{"formula": "CoGa2O4", "sg": "Fd-3m", "xc": "r2SCAN meta-GGA", "E_form [eV/atom]": -1.84}
{"formula": "Mg₂Al₂Te₂S₃", "sg": "P3̄m1, No. 164", "xc": "HSE06 hybrid DFT", "calculated VBM–CBM gap [eV]": 3.08}
{"formula": "Ag₃F₈", "sg": "P2₁/c, No. 14", "case": "(100) facet", "xc": "r2SCAN meta-GGA", "γ_surf [J m-2]": 0.30}
{"formula": "Zr₅Sn₄", "sg": "P6₃/mcm, No. 193", "xc": "r2SCAN meta-GGA", "E_form [eV/atom]": -0.65}